Calculated properties

| crystal | case | method | remark | core-level W 4f7/2 binding energy (from the Fermi level, calibrated to one measured line) [eV] | core-level W 4f7/2 binding-energy shift (relative to the substrate's own line) [eV] |
|---|---|---|---|---|---|
| W(110) slab with a p(2×1) array of O adatoms in threefold-coordinated hollows (½ monolayer) | surface W atom (bonded to 2 O and 10 W, and to O of the adsorbate; 1.1 Å below the adsorbate-free surface's top heavy atom) beside reacted HCOOH (split into CH2O (on W) and O (on W)), surface concentration Γ = 0.88 nm⁻² | RPBE ΔSCF on r2SCAN+rVV10 geometries | its lab check passed, but had no case like this; other products may be lower | 32.03 | 0.64 |